Computed values

We ran HSE (33% exact exchange) defect energies in mass action on GaAs, doped with 10^20.5 cm⁻³ Be, grown at 900 °C with anion share 0.7 and found that its decimal logarithm of the hole number density per cubic centimetre is 20.38.

We ran VASP (PBEsol with hybrid band edges) on diamond (C), doped with 10^19.4 cm⁻³ B, grown at 1700 °C with 10^−3 bar of hydrogen, annealed at 575 °C (remark: hydrogen from H2 or its compound with the anion, whichever gives it the lower chemical potential) and found that its decimal logarithm of the hole number density per cubic centimetre is 17.17, its log₁₀ solid solubility (cm⁻³) is 19.76 and its dopant chemical potential relative to saturation is -0.245 eV.